DFT-PBEsol run on ScAgTe2 in R3m, neutral missing Sc atom, 28-atom supercell finished: calculated widest gap in the density of states around EF = 0.277 eV, calculated energy gap between occupied and unoccupied states = 0.000 eV
DFT (r2SCAN) run on CdZn4SeTe4 in Cm finished: calculated widest gap in the density of states around EF = 0.852 eV, calculated energy gap between occupied and unoccupied states = 0.852 eV
HSE06+D3(BJ) run on ordered GaTe0.375Se0.5S0.125 in Pm finished: calculated widest gap in the density of states around EF = 1.431 eV, calculated energy gap between occupied and unoccupied states = 1.431 eV
hybrid DFT (HSE06) run on BaV2O6 in C2/m, P substituting for O (site 2 of 3), 1 in 36 finished: calculated widest gap in the density of states around EF = 2.059 eV, calculated energy gap between occupied and unoccupied states = 2.059 eV, net μ_spin per cell = 1 Bohr magnetons, max. atomic spin moment ms = 0.526 Bohr magnetons
r²SCAN+D3(BJ) run on Mg2CdZn3S6 in Cm finished: calculated widest gap in the density of states around EF = 2.765 eV, calculated energy gap between occupied and unoccupied states = 2.765 eV
hybrid DFT (HSE06) run on ZrSe2Cl2, F substituting for Cl in a sheet, 8.33% F finished: calculated widest gap in the density of states around EF = 2.348 eV, calculated energy gap between occupied and unoccupied states = 2.348 eV
RS-DDH run on ordered Sc0.25In0.5Al0.25N in R-3m finished: calculated widest gap in the density of states around EF = 2.700 eV, calculated energy gap between occupied and unoccupied states = 2.700 eV
DFT-PBEsol run on NaC4N3 in P-1, P substituting for N (site 1 of 3), 1 in 18 (remark: doubtful: the cell isn't fully relaxed) finished: calculated widest gap in the density of states around EF = 2.510 eV, calculated energy gap between occupied and unoccupied states = 2.510 eV
HISS run on CaTl2O4 in Cmcm finished: calculated widest gap in the density of states around EF = 1.643 eV, calculated energy gap between occupied and unoccupied states = 1.643 eV
mTASK run on filled skutterudite ThFe4P12, neutral P-on-Fe antisite defect, 34-atom supercell finished: calculated widest gap in the density of states around EF = 0.897 eV, calculated energy gap between occupied and unoccupied states = 0.000 eV
HSEsol run on Zn3AsBr2I in Pm, neutral missing Zn atom (next to 1 As, 1 Br and 2 I), 28-atom supercell finished: calculated widest gap in the density of states around EF = 1.868 eV, calculated energy gap between occupied and unoccupied states = 1.868 eV
RS-DDH run on Cs2LiAlCl6 in Fm-3m, substitutional Si on the Al site, 1 out of 4 finished: calculated widest gap in the density of states around EF = 2.489 eV, calculated energy gap between occupied and unoccupied states = 2.353 eV, net μ_spin per cell = 1 Bohr magnetons, max. atomic spin moment ms = 0.312 Bohr magnetons
mTASK run on AlSb in F-43m, substitutional W on the Al site, 1 out of 27 (remark: doubtful) finished: calculated widest gap in the density of states around EF = 0.713 eV; vs experiment: undoped AlSb (F-43m): band gap 1.65 eV (indirect)
HISS run on Hg3Zn5S3Se5 in P3m1 finished: calculated widest gap in the density of states around EF = 1.248 eV, calculated energy gap between occupied and unoccupied states = 1.248 eV
r²SCAN+rVV10 run on LaNiO6At in P312, neutral At self-interstitial, 27-atom supercell finished: calculated widest gap in the density of states around EF = 0.330 eV, calculated energy gap between occupied and unoccupied states = 0.000 eV
TASK run on ordered K0.5Na0.5TaO3 in Fm-3m, substitutional Cs on the K site, 1 out of 4 finished: calculated widest gap in the density of states around EF = 3.220 eV, calculated energy gap between occupied and unoccupied states = 3.220 eV